DFT results

| crystal | system | method | remark | vertical (+1 → 0) level relative to the valence band maximum of 4H-SiC [eV] | reorganisation energy released in charge state 0 after vertical charge transition from +1 [eV] | vertical (0 → +1) level relative to the valence band maximum of 4H-SiC [eV] | reorganisation energy released in charge state +1 after vertical charge transition from 0 [eV] | 1D configuration coordinate offset ΔQ, charge states +1/0 [amu^½ Å] |
|---|---|---|---|---|---|---|---|---|
| C_i near SiO2/4H-SiC on the polar (0001) and (0001̄) faces (model 3) | 1.3 Å into the amorphous SiO2 from interface 1, the Si face, (0001), of 4H-SiC against SiO2, bonded to 1 O + 1 Si at charge +2, bonded to 1 O + 2 Si at charge -2 | HSE06 hybrid DFT | one site in one model; includes a wider rearrangement of the stack; this method missed its lab check | 1.13 | 0.77 | -0.13 | 0.49 | 1.4 |